W2C (P-31m), vacancy-mediated migration of Y, on the W sublattice, in a pair with one W vacancy
functional: r2SCAN
net atomic charge of Y from Bader analysis, lowest-energy state: 1.61 e
magnetic moment of the yttrium atom in the minimum-energy configuration: 0 μB
ΔV_rel (ground state): 0.3 Å3
minimum Y-C distance in the ground state: 2.55 Å
minimum Y-W distance in the ground state: 2.78 Å

Mo3Al (Pm-3n), substitutional Y on the Mo site
functional: r2SCAN
q_Bader(Y): 1.17 e
μ(Y): 0 μB
Ω_rel: 9.9 Å3
closest Y-Mo contact: 2.55 Å
closest Y-Al contact: 2.83 Å

excess Y atom in non-crystalline Ti47N33O20, relaxation started from the biggest holes in the network, averaged over sites
functional: r2SCAN
remark: a learned potential made the glass
q_Bader(Y) at the lowest-barrier saddle point: 1.97 e
atomic volume of Y from Bader analysis, saddle point of the easiest hop: 12.8 Å3
magnetic moment of Y at the saddle point of the lowest-barrier hop: 0 μB
closest-atom distance from Y at the transition state of the lowest-barrier diffusion hop: 2.15 Å

extra Y atom in amorphous phosphosilicate with eight Si per P, total cell charge 0, mean over cells of the lowest-energy site
functional: r2SCAN
remark: the glass is a bond-switching model
net atomic charge of Y from Bader analysis: 2.27 e
total magnetisation: 1 μB

single Y impurity atom in fluorosilicate glass (FSG) (SiOF) with 7% F, total cell charge +3, mean over cells of the lowest-energy site
functional: r2SCAN
remark: the glass is a bond-switching model
net atomic charge of Y from Bader analysis: 2.38 e
total magnetisation: 0.0 μB

interstitial Y atom in organosilicate glass (SiCOH) with one methyl per three Si atoms, total cell charge +1, mean over cells of the lowest-energy site
functional: r2SCAN
remark: the glass is a bond-switching model
net atomic charge of Y from Bader analysis: 2.25 e
total magnetisation: 0.0 μB

Y on Zr's site in amorphous Cu50Zr50, mean over sites
functional: r2SCAN
remark: a learned potential made the glass
net atomic charge of Y from Bader analysis: 1.42 e
volume enclosed by the zero-flux surfaces around Y: 15.6 Å3
magnetic moment per Y atom: 0 μB
shortest Y–X distance (X = any atom): 2.79 Å

α-Al2O3 (R-3c), Mg-Y pair (Mg_Al–Y_Al), charge -1, atom: Y with 6 O at 2.04 to 2.31 Å, part of the defect
functional: r2SCAN
ground-state Bader charge of Y: 2.17 e